{"formula": "FrYbCdTe3", "sg": "Cmcm", "xc": "r²SCAN+rVV10", "Cd–Te nearest-neighbor distance [Å]": 2.79, "Yb–Te nearest-neighbor distance [Å]": 3.10, "Fr–Te nearest-neighbor distance [Å]": 3.89}
{"formula": "LiFe6Ge6", "sg": "P6/mmm", "xc": "r2SCAN meta-GGA", "Fe–Ge nearest-neighbor distance [Å]": 2.48, "minimum Ge–Ge interatomic distance [Å]": 2.56, "Li–Ge nearest-neighbor distance [Å]": 2.75}
{"formula": "Ca3LaAl8", "sg": "R3m", "xc": "r2SCAN meta-GGA", "minimum Al–Al interatomic distance [Å]": 2.82, "Ca–Al nearest-neighbor distance [Å]": 3.30, "La–Al nearest-neighbor distance [Å]": 3.33}
{"formula": "hafnium zirconium oxide Hf2ZrO", "sg": "#9", "xc": "r2SCAN meta-GGA", "Hf–O nearest-neighbor distance [Å]": 2.24, "Zr–O nearest-neighbor distance [Å]": 2.27}
{"formula": "intermetallic Nb3Rh3Pd2", "sg": "#47", "xc": "r2SCAN meta-GGA", "Nb–Rh nearest-neighbor distance [Å]": 2.71, "Rh–Pd nearest-neighbor distance [Å]": 2.75}
{"formula": "magnesium manganese fluoride MgMn2F6", "sg": "#136", "xc": "r²SCAN+U", "Mg–F nearest-neighbor distance [Å]": 1.99, "Mn–F nearest-neighbor distance [Å]": 2.10}
{"formula": "rutile-type VF2", "xc": "r²SCAN+U", "V–F nearest-neighbor distance [Å]": 2.08}
{"formula": "intermetallic SrCu2Sn2", "sg": "#12", "xc": "r2SCAN meta-GGA", "minimum Cu–Cu interatomic distance [Å]": 2.57, "Cu–Sn nearest-neighbor distance [Å]": 2.61, "Sr–Cu nearest-neighbor distance [Å]": 3.20}